First-principles data

Crystal; Symmetry; Case; Method; Remark; Result; lab value
In8Ge2Sb4SeS; Amm2; -; DFT (PBEsol); -; volume 31.5 Å³/atom; -
Si2CGe; No. 5; (100) slab, film 12.0 angstroms in thickness; hybrid DFT (HSE06); -; computed smallest direct gap 0.990 eV; -
SrY2O4; Cmcm; -; DFT (PBEsol); -; bulk modulus 127 GPa; -
intermetallic VMo2; No. 63; neutral molybdenum antisite on the vanadium site, supercell of 36 atoms; HISS; -; density of states within about 0.4 eV of the Fermi level 0.443 states/eV per atom; -
Zr3Mn3Ge2Si; -; (10-10) film, thickness: approx. 11 Å, indexing: ordered cell, substitution: Pb for outermost Ge; hybrid DFT (HSE06); -; magnetic moment 0.88 μB/atom; -
Pd6Sb2P; No. 189; -; DFT (r2SCAN); -; volume 16.6 Å³/atom; -
sodium thallium bromide Na3Tl2Br5; No. 12; -; DFT (PBEsol); doubtful; electron effective mass 0.67 m_e; -
In5PAs2Sb2; No. 44; indium-site aluminum (next to 2 P and 2 Sb), x_Al = 10%; HSE12; -; "computed widest gap near the Fermi level 0.771 eV; computed gap between filled and empty levels 0.771 eV"; -
palladium lead fluoride PdPbF6; No. 166; (11-20) slab, film 3.7 angstroms in thickness; hybrid DFT (HSE06); -; ionization potential 9.38 eV; -
gold tin germanide Au3Sn2Ge2; No. 12; (001) slab, film 12.5 angstroms in thickness; hybrid DFT (HSE06); doubtful; density of states within about 0.2 eV of the Fermi level 0.415 states/eV per atom; -
intermetallic BaCaPb; No. 129; (100) slab, film 10.5 angstroms in thickness; N12-SX; -; computed band gap 0.25 eV; -
intermetallic LaCeIr2Ga6; No. 38; -; SCAN; -; density of states within about 0.4 eV of the Fermi level 1.128 states/eV per atom; -
scandium niobium silicide ScNbSi; No. 129; -; PBEsol+DMFT; -; "largest lasting moment of a d shell in the paramagnet 0.049 μB; largest instantaneous moment of a d shell 1.722 μB; mass enhancement of the quasiparticles 1.036"; -
hafnium zirconium titanium nitride Hf4ZrTiN6; No. 2; nitrogen-site chlorine (next to 6 Hf), 1-in-12 replacement; DFT (r2SCAN); -; "lattice constant a 3.229 Å; lattice constant b 5.584 Å; lattice constant c 8.526 Å; mean distance from the doped site to its 6 nearest neighbours 2.519 Å; change in volume per atom 4.243 %"; -
Cu2HgSiS3Se; No. 8; -; DFT (r2SCAN); -; formation energy -0.47 eV/atom; -
scandium indium gallium nitride ScIn3GaN5; No. 160; (11-20) slab, film 5.2 angstroms in thickness; rMS-RPBEl; -; computed smallest direct gap 0.845 eV; -
Ca2AlGa3B4O14; No. 146; -; DFT (PBEsol); -; formation energy -2.55 eV/atom; -
AuAg8; I4/mmm; (110) surface, 12.2 Å film; DFT (LDA); -; work function 4.69 eV; -
face-centered cubic palladium; -; (311) slab, film 8.2 angstroms in thickness; DFT (r2SCAN); -; work function 4.99 eV; Pd (Fm-3m): work function 5.12 eV (given as minus the chemical potential of the bulk metal)
scandium indium aluminum oxide ScIn2AlO6; No. 12; oxygen-site nitrogen (3-fold site), 1-in-24 replacement; DFT (PBEsol); -; "net spin moment of the cell 1 μB; largest spin moment on one atom 0.657 μB"; -
intermetallic AgSn; No. 87; -; hybrid DFT (HSE06); doubtful: it includes the strain energy of another functional's geometry; formation energy 0.09 eV/atom; -
Ba2LaRuO6; P-1; Si substituting for Ru, 1 in 4; PBEsol+DMFT; not the ground state; "largest lasting moment of a d shell in the paramagnet 2.216 μB; largest instantaneous moment of a d shell 2.581 μB"; -
intermetallic HfNbIn; No. 107; (110) slab, film 22.6 angstroms in thickness; OFR2; -; computed band gap 0.00 eV; -
molybdenum chromium carbide Mo3CrC4; No. 44; (100) slab, film 4.3 angstroms in thickness; MACE-MPA-0 (machine-learned potential); -; surface energy 2.91 J/m2; -